Computed values

Formula & Space group & System & Method & Remark & Result \\
\hline
RuCoNi intermetallic & No. 107 & (110) facet, 10.8 Å thick film & LDA & - & electronic DOS in a window of about ±0.2 eV centered on the Fermi energy 1.730 states/eV per atom; spin polarization P close to the Fermi level -13.58 %; largest atomic spin magnetic moment 1.566 Bohr magnetons \\
MgZrPdCu intermetallic & No. 216 & (110) facet, 13.6 Å thick film & optB88-vdW & - & electronic DOS in a window of about ±0.2 eV centered on the Fermi energy 0.787 states/eV per atom \\
SrPdAl₃ intermetallic & No. 107 & (100) facet, 6.5 Å thick film & optB86b-vdW & doubtful & electronic DOS in a window of about ±0.2 eV centered on the Fermi energy 0.509 states/eV per atom \\
Mg₄PdZn₂ intermetallic & No. 166 & (0001) facet, 14.4 Å thick film & HSE06 & - & electronic DOS in a window of about ±0.2 eV centered on the Fermi energy 0.321 states/eV per atom \\
AgSn intermetallic & No. 87 & - & PBEsol & - & electronic DOS in a window of about ±0.2 eV centered on the Fermi energy 0.387 states/eV per atom \\
Sc₄HfCu₅ intermetallic & No. 123 & (101) facet, 9.4 Å thick film & MS1 & - & electronic DOS in a window of about ±0.2 eV centered on the Fermi energy 0.866 states/eV per atom \\
Sr₂Rh intermetallic & No. 225 & (110) facet, 10.2 Å thick film & HISS & - & electronic DOS in a window of about ±0.2 eV centered on the Fermi energy 0.644 states/eV per atom \\
Ag₃Al₄ intermetallic & No. 166 & (0001) facet, 15.2 Å thick film & PBEsol & - & electronic DOS in a window of about ±0.2 eV centered on the Fermi energy 0.367 states/eV per atom \\
CaPdIn₂ intermetallic & No. 63 & (001) facet, 3.9 Å thick film & LDA (VWN) & - & electronic DOS in a window of about ±0.2 eV centered on the Fermi energy 1.191 states/eV per atom \\
palladium zirconium arsenide PdZrAs₂ & No. 129 & (101) facet, 14.2 Å thick film & r2SCAN & - & electronic DOS in a window of about ±0.2 eV centered on the Fermi energy 0.484 states/eV per atom \\
molybdenum vanadium oxide Mo₂VO₆ & No. 136 & (001) facet, 16.6 Å thick film & PBEsol & - & electronic DOS in a window of about ±0.2 eV centered on the Fermi energy 0.455 states/eV per atom; spin polarization P close to the Fermi level 28.13 %; largest atomic spin magnetic moment 0.780 Bohr magnetons \\
CeSbTe & - & (001) film, about 9 Å thick, with S for the outermost Te & r2SCAN & - & electronic DOS in a window of about ±0.2 eV centered on the Fermi energy 1.720 states/eV per atom; spin polarization P close to the Fermi level 97.16 %; largest atomic spin magnetic moment 1.010 Bohr magnetons \\
Ca3Pd4Sn2 & C2/m & (010) surface, 6.8 Å film & PBEsol & doubtful & electronic DOS in a window of about ±0.2 eV centered on the Fermi energy 0.654 states/eV per atom \\
V10Mo & C2/m & (100) surface, 15.9 Å film & r2SCAN & - & electronic DOS in a window of about ±0.2 eV centered on the Fermi energy 1.299 states/eV per atom \\
tantalum arsenide TaAs & No. 194 & (101̄0) facet, 17.3 Å thick film & HSE06 & - & electronic DOS in a window of about ±0.2 eV centered on the Fermi energy 0.438 states/eV per atom \\
Al₂GaPAs₂(100) & No. 71 & 5.4 Å thick film & vdW-DF3-opt2 & - & electronic DOS in a window of about ±0.2 eV centered on the Fermi energy 0.484 states/eV per atom \\
Ta₂MnFe intermetallic & No. 225 & (110) facet, 6.4 Å thick film & r²SCAN+rVV10 & - & electronic DOS in a window of about ±0.2 eV centered on the Fermi energy 0.851 states/eV per atom; spin polarization P close to the Fermi level -4.22 %; largest atomic spin magnetic moment 3.085 Bohr magnetons \\
RuCo₂Ni₃Al₆ intermetallic & No. 10 & (100) facet, 12.1 Å thick film & BLYP & - & electronic DOS in a window of about ±0.2 eV centered on the Fermi energy 0.510 states/eV per atom; spin polarization P close to the Fermi level 0.89 %; largest atomic spin magnetic moment 0.133 Bohr magnetons \\
Zr₄Cu₃ intermetallic & No. 139 & (101) facet, 12.7 Å thick film & vdW-DF3-opt1 & - & electronic DOS in a window of about ±0.2 eV centered on the Fermi energy 0.861 states/eV per atom \\
Hf₂Nb₂Zn intermetallic & No. 139 & (110) facet, 7.0 Å thick film & vdW-DF2 & - & electronic DOS in a window of about ±0.2 eV centered on the Fermi energy 1.159 states/eV per atom \\
cobalt germanide CoGe & No. 62 & (100) facet, 5.4 Å thick film & r2SCAN & doubtful: the cells may be in different spin or electronic states, so their differences needn't come from the stated change & electronic DOS in a window of about ±0.2 eV centered on the Fermi energy 0.469 states/eV per atom \\
MnNi5 & - & (10-10) film, about 7 Å thick ({11-20} on the underlying hexagonal axes), with Co for the outermost Ni & HISS & - & electronic DOS in a window of about ±0.2 eV centered on the Fermi energy 0.249 states/eV per atom; spin polarization P close to the Fermi level -17.25 %; largest atomic spin magnetic moment 3.964 Bohr magnetons \\
NbSn intermetallic & No. 63 & (001) facet, 4.4 Å thick film & r2SCAN & - & electronic DOS in a window of about ±0.2 eV centered on the Fermi energy 0.926 states/eV per atom \\
hafnium titanium nitride HfTi₄N₄ & No. 87 & (001) facet, 8.4 Å thick film & r²SCAN+SOC & - & electronic DOS in a window of about ±0.2 eV centered on the Fermi energy 0.454 states/eV per atom \\